Computed values

CHCNH<sub>2</sub>* dissociating to CHCNH* + H* on Al/Cu-terminated θ-CuAl<sub>2</sub>(101)
functional: harmonic transition-state theory on rev-vdW-DF2
remark: this method missed its lab check on barriers; the surface itself rearranges
log₁₀ of the forward rate constant k<sub>f</sub> (s⁻¹) at 200 °C: -0.1
log₁₀ of the forward rate constant k<sub>f</sub> (s⁻¹) at 300 °C: 2.1
log₁₀ of the forward rate constant k<sub>f</sub> (s⁻¹) at 400 °C: 3.6
log10(k<sub>rev</sub>/s⁻¹) at 300 °C, per site at unit coverages: 2.9
log10 of the reactive sticking coefficient at 300 °C: 0.0

SiCl<sub>3</sub>I* → SiCl<sub>2</sub>I* + Cl* on the Si/Ti-terminated C54-TiSi<sub>2</sub>(131) surface (lattice parameters a < b < c)
functional: harmonic transition-state theory on r2SCAN+rVV10//rev-vdW-DF2
remark: the same calculation in rev-vdW-DF2 missed its lab check on barriers; an adsorbate has partly split; it probably has a faster way to split; further bonds break past the saddle
log₁₀ of the forward rate constant k<sub>f</sub> (s⁻¹) at 200 °C: 11.3
log₁₀ of the forward rate constant k<sub>f</sub> (s⁻¹) at 300 °C: 11.5
log₁₀ of the forward rate constant k<sub>f</sub> (s⁻¹) at 400 °C: 11.6

elementary step MoCl<sub>4</sub>* + Al* ⟶ MoCl<sub>3</sub>* + AlCl* on Al-precovered Mo(110) at 14.3 Al per nm², slab area 1.12 × 10⁻¹⁴ cm² per cell
functional: harmonic transition-state theory on rev-vdW-DF2
remark: this method missed its lab check on clean surfaces' barriers; it may split as it lands; the barrier may be too low, as DFT didn't follow the whole path; may be too fast, as any rise to the separated fragments isn't counted
common logarithm of the rate constant of the forward reaction in s⁻¹ per site, at 200 °C and unit coverages: 5.8
common logarithm of the rate constant of the forward reaction in s⁻¹ per site, at 300 °C and unit coverages: 7.1
common logarithm of the rate constant of the forward reaction in s⁻¹ per site, at 400 °C and unit coverages: 8.0

reaction AlH2(iPr-amd)* → AlH2* + iPr-amd* on Al-terminated NiAl(100), iPr-amd: N,N'-diisopropylacetamidinate
functional: harmonic transition-state theory on optB88-vdW//rev-vdW-DF2
remark: the same calculation in rev-vdW-DF2 missed its lab check on barriers; the barrier may be far too high, as the path may not begin at the reactant's lowest pose
log₁₀ of the forward rate constant k<sub>f</sub> (s⁻¹) at 200 °C: 6.6
log₁₀ of the forward rate constant k<sub>f</sub> (s⁻¹) at 300 °C: 7.9
log₁₀ of the forward rate constant k<sub>f</sub> (s⁻¹) at 400 °C: 8.8
log10(k<sub>rev</sub>/s⁻¹) at 300 °C, per site at unit coverages: 4.6
log10 of the reactive sticking coefficient at 300 °C: 0.0

the reaction Ir(EtCp)(CO)2* + O* → Ir(EtCp)(CO)* + CO2* on Ir(111)
functional: harmonic transition-state theory on optB88-vdW//rev-vdW-DF2
remark: the same calculation in rev-vdW-DF2 missed its lab check on barriers; an adsorbate's ring lies on the surface, and has nearly left its metal; only an estimate, as no saddle converged
common logarithm of the rate constant of the forward reaction in s⁻¹ per site, at 200 °C and unit coverages: 7.2
common logarithm of the rate constant of the forward reaction in s⁻¹ per site, at 300 °C and unit coverages: 8.4
common logarithm of the rate constant of the forward reaction in s⁻¹ per site, at 400 °C and unit coverages: 9.3

decomposition step of surface-bound cyclic CH<sub>2</sub>CH<sub>2</sub>CH<sub>2</sub>CH<sub>2</sub>CH to cyclic CH<sub>2</sub>CH<sub>2</sub>CH<sub>2</sub>CHCH plus adsorbed H on Al/Ru-terminated RuAl(110)
functional: harmonic transition-state theory on r2SCAN+rVV10//rev-vdW-DF2
remark: the same calculation in rev-vdW-DF2 missed its lab check on barriers; the slab's lower magnetic state isn't used
log₁₀ of the forward rate constant k<sub>f</sub> (s⁻¹) at 200 °C: 13.0
log₁₀ of the forward rate constant k<sub>f</sub> (s⁻¹) at 300 °C: 13.1
log₁₀ of the forward rate constant k<sub>f</sub> (s⁻¹) at 400 °C: 13.1
log10(k<sub>rev</sub>/s⁻¹) at 300 °C, per site at unit coverages: 8.0

CH<sub>3</sub>C(O)CHC(CH<sub>2</sub>)O(ads) → CH<sub>3</sub>CCHC(CH<sub>2</sub>)O(ads) + O(ads) on Al/Cu-terminated η2-CuAl(001) in the b < c < a axis setting
functional: harmonic transition-state theory on rev-vdW-DF2
remark: this method missed its lab check on barriers
log₁₀ of the forward rate constant k<sub>f</sub> (s⁻¹) at 200 °C: -1.5
log₁₀ of the forward rate constant k<sub>f</sub> (s⁻¹) at 300 °C: 0.9
log₁₀ of the forward rate constant k<sub>f</sub> (s⁻¹) at 400 °C: 2.5
log10(k<sub>rev</sub>/s⁻¹) at 300 °C, per site at unit coverages: -0.8

Ru(acac)3* -> Ru(CH<sub>3</sub>C(O)CHC(CH<sub>2</sub>)O)(acac)2* + H* on Ru(0001), CH<sub>3</sub> precoverage 5.0 per nm², 1.59 nm² cell, acac: acetylacetonate
functional: harmonic transition-state theory on RPBE//rev-vdW-DF2
remark: may be too fast, as any rise to the separated fragments isn't counted; the reactant is unbound in this method, so this means little
log₁₀ of the forward rate constant k<sub>f</sub> (s⁻¹) at 200 °C: 11.0
log₁₀ of the forward rate constant k<sub>f</sub> (s⁻¹) at 300 °C: 11.4
log₁₀ of the forward rate constant k<sub>f</sub> (s⁻¹) at 400 °C: 11.6

reaction Rh(EtCp)(chd)* → Rh(chd)* + (EtCp)* on Rh(211), chd: 1,3-cyclohexadiene
functional: harmonic transition-state theory on r2SCAN+rVV10//rev-vdW-DF2
remark: the same calculation in rev-vdW-DF2 missed its lab check on barriers; an adsorbate's ring lies on the surface, and has nearly left its metal; DFT didn't follow the whole path; the saddle is mainly another motion than the bond's breaking; the slab's lower magnetic state isn't used
log₁₀ of the forward rate constant k<sub>f</sub> (s⁻¹) at 200 °C: 11.5
log₁₀ of the forward rate constant k<sub>f</sub> (s⁻¹) at 300 °C: 11.8
log₁₀ of the forward rate constant k<sub>f</sub> (s⁻¹) at 400 °C: 12.0

reaction Ni(acac)2* → Ni(acac)* + acac* on Ni/Si-terminated NiSi(111) precovered with 2.6 N(CH3)2 per nm², 1.54 nm² cell, acac: acetylacetonate
functional: harmonic transition-state theory on r2SCAN+rVV10//rev-vdW-DF2
remark: the same calculation in rev-vdW-DF2 missed its lab check on clean surfaces' barriers; the layer rearranges into a higher form than its reference, and a lower one may exist; an adsorbed state may be short-lived; a lower path may have been missed; may be too fast, as any rise to the separated fragments isn't counted; DFT didn't follow the whole path
log₁₀ of the forward rate constant k<sub>f</sub> (s⁻¹) at 200 °C: 13.0
log₁₀ of the forward rate constant k<sub>f</sub> (s⁻¹) at 300 °C: 13.1
log₁₀ of the forward rate constant k<sub>f</sub> (s⁻¹) at 400 °C: 13.1